{"compound": "PaPu4O10", "space_group": "I4/m", "method": "r²SCAN", "sizes of spin moments (with spin-orbit coupling, Pu) [μB]": 3.67, "net spin moment (with spin-orbit coupling) [μB per formula unit]": 16.37}
{"compound": "FeSr2SbO6", "space_group": "I4/m", "method": "r²SCAN+U", "sizes of spin moments (with spin-orbit coupling, Fe) [μB]": 4.01}
{"compound": "MnFe3Pt12", "space_group": "P4/mmm", "method": "r²SCAN", "sizes of spin moments (with spin-orbit coupling, Mn) [μB]": 4.11, "sizes of spin moments (with spin-orbit coupling, Fe) [μB]": 3.59, "net spin moment (with spin-orbit coupling) [μB per formula unit]": 0.14}
{"compound": "URb3Cl6", "space_group": "P21/c", "method": "r²SCAN+U", "sizes of spin moments (with spin-orbit coupling, U) [μB]": 2.61, "net spin moment (with spin-orbit coupling) [μB per formula unit]": 2.90}
{"compound": "IrRhV2", "space_group": "P4/mmm", "method": "r²SCAN", "sizes of spin moments (with spin-orbit coupling, V) [μB]": 0.55}
{"compound": "Sn4Pd15Fe", "space_group": "P4/mmm", "method": "r²SCAN", "sizes of spin moments (with spin-orbit coupling, Fe) [μB]": 3.64, "net spin moment (with spin-orbit coupling) [μB per formula unit]": 4.59}
{"compound": "PuAg2O4", "space_group": "Cmmm", "method": "r²SCAN+U", "sizes of spin moments (with spin-orbit coupling, Pu) [μB]": 1.52, "net spin moment (with spin-orbit coupling) [μB per formula unit]": 1.85}
{"compound": "CrHgTlF6", "space_group": "P312", "method": "r²SCAN+U", "sizes of spin moments (with spin-orbit coupling, Cr) [μB]": 2.41}
{"compound": "Cs2Am(AsO4)2", "space_group": "I41/amd", "method": "r²SCAN", "sizes of spin moments (with spin-orbit coupling, Am) [μB]": 4.54, "net spin moment (with spin-orbit coupling) [μB per formula unit]": 4.83}
{"compound": "CuCeBaTeSe2", "space_group": "Cmcm", "method": "r²SCAN+rVV10", "sizes of spin moments (with spin-orbit coupling, Ce) [μB]": 1.02}
{"compound": "Au5Pd4Fe", "space_group": "C2/m", "method": "r²SCAN", "sizes of spin moments (with spin-orbit coupling, Fe) [μB]": 3.51, "sizes of spin moments (with spin-orbit coupling, Pd) [μB]": 0.16, "net spin moment (with spin-orbit coupling) [μB per formula unit]": 4.17}
{"compound": "V2PuBaO8", "space_group": "C2/m", "method": "r²SCAN+U", "sizes of spin moments (with spin-orbit coupling, Pu) [μB]": 3.35, "net spin moment (with spin-orbit coupling) [μB per formula unit]": 3.84}
{"compound": "ZnCoHfSc", "space_group": "P4mm", "method": "r²SCAN", "sizes of spin moments (with spin-orbit coupling, Co) [μB]": 1.42}
{"compound": "Np2LiRb2S6", "space_group": "C2/m", "method": "r²SCAN+rVV10", "sizes of spin moments (with spin-orbit coupling, Np) [μB]": 2.45}
{"compound": "Pa2LiNa3Se6", "space_group": "C2/m", "method": "r²SCAN+rVV10", "sizes of spin moments (with spin-orbit coupling, Pa) [μB]": 0.89}
{"compound": "Ir4NiLa2As3", "space_group": "P-4m2", "method": "r²SCAN", "sizes of spin moments (with spin-orbit coupling, Ni) [μB]": 0.53}
{"compound": "TcNp2Na3N6", "space_group": "C2/m", "method": "r²SCAN", "sizes of spin moments (with spin-orbit coupling, Np) [μB]": 1.44, "sizes of spin moments (with spin-orbit coupling, Tc) [μB]": 1.37}
{"compound": "LiAgUCl6", "space_group": "P-31c", "method": "r²SCAN+U", "sizes of spin moments (with spin-orbit coupling, U) [μB]": 1.78, "net spin moment (with spin-orbit coupling) [μB per formula unit]": 1.90}
{"compound": "La2MnSnO6", "space_group": "R-3", "method": "r²SCAN+U", "sizes of spin moments (with spin-orbit coupling, Mn) [μB]": 4.21}
{"compound": "Pu2Br2F3", "space_group": "C2/m", "method": "r²SCAN+U", "sizes of spin moments (with spin-orbit coupling, Pu) [μB]": 4.63}
{"compound": "Ba2Cu2CmNbO8", "space_group": "P4/mmm", "method": "r²SCAN+U", "sizes of spin moments (with spin-orbit coupling, Cu) [μB]": 0.59, "sizes of spin moments (with spin-orbit coupling, Cm) [μB]": 6.33}
{"compound": "TaGdRa2O6", "space_group": "Fm-3m", "method": "r²SCAN", "sizes of spin moments (with spin-orbit coupling, Gd) [μB]": 6.81, "net spin moment (with spin-orbit coupling) [μB per formula unit]": 6.97}
{"compound": "UPa3Rb3S8", "space_group": "R-3m", "method": "r²SCAN+rVV10", "sizes of spin moments (with spin-orbit coupling, Pa) [μB]": 1.03, "sizes of spin moments (with spin-orbit coupling, U) [μB]": 2.32, "net spin moment (with spin-orbit coupling) [μB per formula unit]": 7.67}
{"compound": "PuPbO4", "space_group": "Pbcm", "method": "r²SCAN+U", "sizes of spin moments (with spin-orbit coupling, Pu) [μB]": 1.71, "net spin moment (with spin-orbit coupling) [μB per formula unit]": 1.88}
{"compound": "PuSe2O6", "space_group": "P21/c", "method": "r²SCAN+U", "sizes of spin moments (with spin-orbit coupling, Pu) [μB]": 3.41, "net spin moment (with spin-orbit coupling) [μB per formula unit]": 3.85}
{"compound": "W3Ce2O12", "space_group": "C2/c", "method": "r²SCAN+U", "sizes of spin moments (with spin-orbit coupling, Ce) [μB]": 0.93, "net spin moment (with spin-orbit coupling) [μB per formula unit]": 1.98}
{"compound": "Ir9Ru2Co", "space_group": "P4/mmm", "method": "r²SCAN", "sizes of spin moments (with spin-orbit coupling, Co) [μB]": 1.98}
{"compound": "Pu3AgRb2O12", "space_group": "R-3m", "method": "r²SCAN", "sizes of spin moments (with spin-orbit coupling, Pu) [μB]": 0.96, "net spin moment (with spin-orbit coupling) [μB per formula unit]": 0.96}
{"compound": "Pa2Tl3NaTe6", "space_group": "C2/m", "method": "r²SCAN+rVV10", "sizes of spin moments (with spin-orbit coupling, Pa) [μB]": 0.95}
{"compound": "PuRbBr5", "space_group": "C2/c", "method": "r²SCAN+rVV10", "sizes of spin moments (with spin-orbit coupling, Pu) [μB]": 3.82}
{"compound": "ZnNiCoHf", "space_group": "F-43m", "method": "r²SCAN", "sizes of spin moments (with spin-orbit coupling, Co) [μB]": 1.39, "sizes of spin moments (with spin-orbit coupling, Ni) [μB]": 0.22}
{"compound": "NpLiKF6", "space_group": "P-31c", "method": "r²SCAN", "sizes of spin moments (with spin-orbit coupling, Np) [μB]": 2.44, "net spin moment (with spin-orbit coupling) [μB per formula unit]": 2.87}